Simulation summary

r2SCAN shifted to the HSE06 gap run on LiBa2B5O10 in P2_1/m finished: direct absorption edge (α = 1 μm⁻¹) = 7.19 eV, calculated offset of the absorption onset above the band gap = 0.52 eV, direct absorption edge (α = 10 μm⁻¹) = 8.12 eV, α at 589 nm (direct transitions only) = 0.00 per μm, theoretical maximum power conversion efficiency of a 0.5 μm thick solar cell from direct absorption = 0.0 %
r2SCAN+U shifted to the HSE06 gap run on BiCrF6 in R-3 finished: direct absorption edge (α = 1 μm⁻¹) = 5.28 eV, calculated offset of the absorption onset above the band gap = 0.40 eV, direct absorption edge (α = 10 μm⁻¹) = 6.64 eV, α at 589 nm (direct transitions only) = 0.00 per μm, theoretical maximum power conversion efficiency of a 0.5 μm thick solar cell from direct absorption = 0.0 %
r2SCAN+rVV10 shifted to the HSE06 gap run on CsLiInBr3 in P2_1/m finished: direct absorption edge (α = 1 μm⁻¹) = 4.04 eV, calculated offset of the absorption onset above the band gap = 0.37 eV, direct absorption edge (α = 10 μm⁻¹) = 4.20 eV, α at 589 nm (direct transitions only) = 0.00 per μm, theoretical maximum power conversion efficiency of a 0.5 μm thick solar cell from direct absorption = 0.1 %
r2SCAN+rVV10 shifted to the HSE06 gap run on RbAg2SbCl6 in R3 finished: direct absorption edge (α = 1 μm⁻¹) = 4.07 eV, calculated offset of the absorption onset above the band gap = 0.14 eV, direct absorption edge (α = 10 μm⁻¹) = 4.36 eV, α at 589 nm (direct transitions only) = 0.00 per μm, theoretical maximum power conversion efficiency of a 0.5 μm thick solar cell from direct absorption = 0.0 %
r2SCAN+rVV10 shifted to the HSE06 gap run on C10H6F4O4 in P2_1/c finished: direct absorption edge (α = 1 μm⁻¹) = 4.04 eV, calculated offset of the absorption onset above the band gap = 0.02 eV, direct absorption edge (α = 10 μm⁻¹) = 4.05 eV, α at 589 nm (direct transitions only) = 0.00 per μm, theoretical maximum power conversion efficiency of a 0.5 μm thick solar cell from direct absorption = 0.0 %
r2SCAN shifted to the HSE06 gap with spin–orbit coupling run on CsIF6 in R-3 finished: direct absorption edge (α = 1 μm⁻¹) = 4.86 eV, calculated offset of the absorption onset above the band gap = 0.00 eV, direct absorption edge (α = 10 μm⁻¹) = 4.86 eV, α at 589 nm (direct transitions only) = 0.00 per μm, theoretical maximum power conversion efficiency of a 0.5 μm thick solar cell from direct absorption = 0.0 %
r2SCAN+U shifted to the HSE06 gap run on BaCr4Sb2O12 in I4/m finished: direct absorption edge (α = 1 μm⁻¹) = 4.85 eV, calculated offset of the absorption onset above the band gap = 0.17 eV, direct absorption edge (α = 10 μm⁻¹) = 5.21 eV, α at 589 nm (direct transitions only) = 0.00 per μm, theoretical maximum power conversion efficiency of a 0.5 μm thick solar cell from direct absorption = 0.0 %
r2SCAN+rVV10 shifted to the HSE06 gap run on C16H15BrN2OS2 in P-1 finished: direct absorption edge (α = 1 μm⁻¹) = 2.99 eV, calculated offset of the absorption onset above the band gap = 0.13 eV, direct absorption edge (α = 10 μm⁻¹) = 3.15 eV, α at 589 nm (direct transitions only) = 0.00 per μm, theoretical maximum power conversion efficiency of a 0.5 μm thick solar cell from direct absorption = 4.5 %
r2SCAN+rVV10 shifted to the HSE06 gap run on Rb2SnBrCl5 in I4mm finished: direct absorption edge (α = 1 μm⁻¹) = 3.75 eV, calculated offset of the absorption onset above the band gap = 0.45 eV, direct absorption edge (α = 10 μm⁻¹) = 4.61 eV, α at 589 nm (direct transitions only) = 0.00 per μm, theoretical maximum power conversion efficiency of a 0.5 μm thick solar cell from direct absorption = 0.7 %
r2SCAN+rVV10 shifted to the HSE06 gap run on Fr2TaOCl5 in I4mm finished: direct absorption edge (α = 1 μm⁻¹) = 4.36 eV, calculated offset of the absorption onset above the band gap = 0.30 eV, direct absorption edge (α = 10 μm⁻¹) = 4.90 eV, α at 589 nm (direct transitions only) = 0.00 per μm, theoretical maximum power conversion efficiency of a 0.5 μm thick solar cell from direct absorption = 0.0 %
r2SCAN+rVV10 shifted to the HSE06 gap run on FrAu3S2 in P-3m1 finished: direct absorption edge (α = 1 μm⁻¹) = 2.84 eV, calculated offset of the absorption onset above the band gap = 0.14 eV, direct absorption edge (α = 10 μm⁻¹) = 3.40 eV, α at 589 nm (direct transitions only) = 0.00 per μm, theoretical maximum power conversion efficiency of a 0.5 μm thick solar cell from direct absorption = 6.1 %
r2SCAN shifted to the HSE06 gap run on MgSc2F8 in C2/m finished: direct absorption edge (α = 1 μm⁻¹) = 8.96 eV, calculated offset of the absorption onset above the band gap = 0.25 eV, direct absorption edge (α = 10 μm⁻¹) = 9.04 eV, α at 589 nm (direct transitions only) = 0.00 per μm, theoretical maximum power conversion efficiency of a 0.5 μm thick solar cell from direct absorption = 0.0 %
r2SCAN shifted to the HSE06 gap run on Rb4P2O7 in P6_3/mmc finished: direct absorption edge (α = 1 μm⁻¹) = 6.80 eV, calculated offset of the absorption onset above the band gap = 1.45 eV, direct absorption edge (α = 10 μm⁻¹) = 8.18 eV, α at 589 nm (direct transitions only) = 0.00 per μm, theoretical maximum power conversion efficiency of a 0.5 μm thick solar cell from direct absorption = 0.0 %
r2SCAN shifted to the HSE06 gap run on Ag2Pb2NpO6 in C2/m finished: direct absorption edge (α = 1 μm⁻¹) = 3.53 eV, calculated offset of the absorption onset above the band gap = 0.57 eV, direct absorption edge (α = 10 μm⁻¹) = 3.74 eV, α at 589 nm (direct transitions only) = 0.00 per μm, theoretical maximum power conversion efficiency of a 0.5 μm thick solar cell from direct absorption = 1.5 %
r2SCAN+rVV10 shifted to the HSE06 gap run on Na2YAcSe4 in P2/m finished: direct absorption edge (α = 1 μm⁻¹) = 3.34 eV, calculated offset of the absorption onset above the band gap = 0.50 eV, direct absorption edge (α = 10 μm⁻¹) = 3.55 eV, α at 589 nm (direct transitions only) = 0.00 per μm, theoretical maximum power conversion efficiency of a 0.5 μm thick solar cell from direct absorption = 1.9 %
r2SCAN+U shifted to the HSE06 gap run on CoTi4(PO4)6 in R-3 finished: direct absorption edge (α = 1 μm⁻¹) = 4.52 eV, calculated offset of the absorption onset above the band gap = 0.19 eV, direct absorption edge (α = 10 μm⁻¹) = 4.71 eV, α at 589 nm (direct transitions only) = 0.00 per μm, theoretical maximum power conversion efficiency of a 0.5 μm thick solar cell from direct absorption = 0.0 %